LaH2Br (R-3m) by PET-OMAD-S+D3(BJ) (machine-learned potential) => formation energy -1.08 eV/atom
BiCu2AgSe4 (I-42m) by DFT-LDA => formation energy -0.09 eV/atom
Zr3SnSr2O9 (P4/mmm) by LAK (remark: doubtful: it includes the strain energy of another functional's geometry) => formation energy -3.26 eV/atom
ordered InTe0.5Se0.5 (P63mc) by RPA@r2SCAN => formation energy -0.49 eV/atom
FePt4Ni4 (I4/mmm) by DFT (PBEsol) => formation energy -0.14 eV/atom
NiPt2Ge3 (R3m) by optB86b-vdW (remark: doubtful: it includes the strain energy of another functional's geometry) => formation energy -0.24 eV/atom
CoNb (Pnma) by MACE-MPA-0 (machine-learned potential) => formation energy -0.07 eV/atom
WCo2Ge2 (I4/mmm) by r2SCAN meta-GGA => formation energy 0.39 eV/atom
Hg2KF5 (Immm) by vdW-DF3-opt2 (remark: doubtful: it includes the strain energy of another functional's geometry) => formation energy -1.82 eV/atom
Ga4Si3GeO14 (R-3m) by HSE06 hybrid DFT => formation energy -2.14 eV/atom
Hf4C3N (Cmmm) by r2SCAN meta-GGA => formation energy -1.45 eV/atom
Ti5NbC2 (Pm) by AM05 (remark: doubtful: it includes the strain energy of another functional's geometry) => formation energy -0.44 eV/atom
CuAl3In2Se8 (P-4) by HSE06 hybrid DFT => formation energy -0.82 eV/atom
ordered Zr0.5Ti2.5C2 (P3m1) by MS1 => formation energy -0.71 eV/atom
Zr2TiS5Se (Cm) by PET-OMat-S+D3(BJ) (machine-learned potential) => formation energy -1.52 eV/atom
Zr3S (P6322) by SevenNet-0 (machine-learned potential) (remark: doubtful: it relaxed to a cell whose proportions differ from the given one's by over 8%) => formation energy -0.68 eV/atom
Co4HfSc3 (Pmmm) by DFT (PBEsol) => formation energy -0.40 eV/atom
VCoSr2O6 (Fm-3m) by MS2 (remark: doubtful: it includes the strain energy of another functional's geometry) => formation energy -2.46 eV/atom
InGaMgO4 (R3m) by HSE06 hybrid DFT => formation energy -2.08 eV/atom
Ag3SiTe4 (Pmn21) by HSE06 hybrid DFT (remark: doubtful: it includes the strain energy of another functional's geometry) => formation energy -0.13 eV/atom
Rh2W (I4/mmm) by r2SCAN+rVV10 (remark: doubtful: it includes the strain energy of another functional's geometry) => formation energy -0.15 eV/atom
CaCdSn (P63/mmc) by HSE06 hybrid DFT => formation energy -0.49 eV/atom
SnSrS3 (Pm-3m) by TM => formation energy -0.99 eV/atom
Zn2Ru2LaC (P4/mmm) by HSE06 hybrid DFT => formation energy -0.36 eV/atom